Computed values

ordered Cd₀.₆₂₅Zn₀.₃₇₅Te (Cm)
functional: PBE
mass density: 5.547 g cm⁻³
⟨dNN⟩: 2.741 Å
lattice constant a: 29.82 Å
lattice constant b: 4.545 Å
c lattice constant: 7.890 Å
conventional unit cell angle β: 95.17 degrees